{"formula": "Zn2CdMg3O6", "sg": "#156", "xc": "GGA-PBEsol", "remark": "doubtful: the cell and its end members may not have kept one structure", "enthalpy of mixing ΔH_mix from the P-3m1 end members Mg2ZnO3 and Cd2ZnO3 [meV per atom]": 15.55}